Computed values

[r2SCAN+rVV10] Rb₂MnCl₆ (space group #225): D_calc = 3.15 g cm⁻³, energy relative to competing phases = -85 meV atom⁻¹, energy of cohesion = 3.27 eV atom⁻¹
[r2SCAN] MnCoIrSi (space group P4/nmm): D_calc = 11.38 g cm⁻³, energy relative to competing phases = -13 meV atom⁻¹, energy of cohesion = 5.50 eV atom⁻¹, electronic DOS g(EF) = 0.17 per eV per atom
[r2SCAN] sulvanite (Cu₃VS₄): D_calc = 3.95 g cm⁻³, energy relative to competing phases = -124 meV atom⁻¹, energy of cohesion = 4.24 eV atom⁻¹; vs expt.: density 4 g/cm³ (sulvanite, specific gravity)
[r2SCAN+rVV10] AcRhSi (space group #129): D_calc = 8.13 g cm⁻³, energy relative to competing phases = 96 meV atom⁻¹, energy of cohesion = 5.75 eV atom⁻¹, electronic DOS g(EF) = 0.24 per eV per atom
[PBE] HfBr₄ (space group #13), treated as non-magnetic: D_calc = 3.96 g cm⁻³, energy of cohesion = 3.80 eV atom⁻¹; vs expt.: HfBr4 (Pa-3): cohesive energy 3.92 eV per atom (heats of formation); HfBr4 (cubic, Pa-3): density 5.09 g/cm³
[r2SCAN] Rb2TcOF4 (space group Cmcm): D_calc = 3.97 g cm⁻³, energy relative to competing phases = -18 meV atom⁻¹, energy of cohesion = 4.43 eV atom⁻¹
[r2SCAN] Ba2ZnAs2 (space group Ibam): D_calc = 5.29 g cm⁻³, energy relative to competing phases = -64 meV atom⁻¹, energy of cohesion = 3.42 eV atom⁻¹
[r2SCAN+U] K₃V₄F₁₃ (space group #139): D_calc = 3.60 g cm⁻³, energy relative to competing phases = 60 meV atom⁻¹
[r2SCAN] CsHgF₃ (space group #194), treated as non-magnetic: D_calc = 6.36 g cm⁻³, energy of cohesion = 2.92 eV atom⁻¹
[r2SCAN] Zr₂Sb (space group #139): D_calc = 7.42 g cm⁻³, energy relative to competing phases = -26 meV atom⁻¹, energy of cohesion = 5.39 eV atom⁻¹, electronic DOS g(EF) = 0.64 per eV per atom
[r2SCAN] Li₂ZnO₂ (space group #5): D_calc = 3.77 g cm⁻³, energy of cohesion = 3.79 eV atom⁻¹
[r2SCAN] CsAgO (space group #139): D_calc = 5.23 g cm⁻³, energy of cohesion = 3.00 eV atom⁻¹; vs expt.: CsAgO (KAgO type, I-4): density 5.1 g/cm³ (directly measured density)
[r2SCAN] ScCu₂Be (space group #225): D_calc = 5.65 g cm⁻³, energy of cohesion = 4.00 eV atom⁻¹, electronic DOS g(EF) = 0.56 per eV per atom
[r2SCAN] Cs₃CeF₆ (space group #225): D_calc = 4.12 g cm⁻³, energy of cohesion = 4.58 eV atom⁻¹
[r2SCAN+D4] TaSiTeI₇ (space group #12): D_calc = 5.11 g cm⁻³, energy relative to competing phases = 58 meV atom⁻¹
[r2SCAN] Ca3WO6 (space group P21/c): D_calc = 5.18 g cm⁻³, energy relative to competing phases = 8 meV atom⁻¹, energy of cohesion = 6.19 eV atom⁻¹